Pd<sub>3</sub>Au<sub>4</sub>Bi (I4/mmm, tetragonal), neutral Au vacancy (V<sub>Au</sub>), 32 atoms per supercell by DFT-r2SCAN -> mean outward relaxation of the nearest neighbours around the defect -0.047 Å, maximum host-atom displacement 0.337 Å
manganese selenide (MnSe) (R-3m, rhombohedral), neutral Se vacancy (V<sub>Se</sub>) (site 1 of 2), 24 atoms per supercell by DFT-PBEsol (remark: not the ground state) -> mean outward relaxation of the nearest neighbours around the defect -0.678 Å, maximum host-atom displacement 0.678 Å